First-principles data

Compound; Space group; Theory; Remark; Formation energy per atom [eV atom⁻¹]
LaRuGe; P4/nmm, tetragonal; DFT (r2SCAN); -; -0.75
CaY₃Bi₄; P2/c, monoclinic; vdW-DF3-opt2; doubtful: it includes the strain energy of another functional's geometry; -0.91
CaCu₃Si₄O₁₂; Im3̄, cubic; MACE-MPA-0 (machine-learned potential); -; -2.09
CoCu₃Sn₆; P2₁/c, monoclinic; DFT (LDA); doubtful: it includes the strain energy of another functional's geometry; 0.00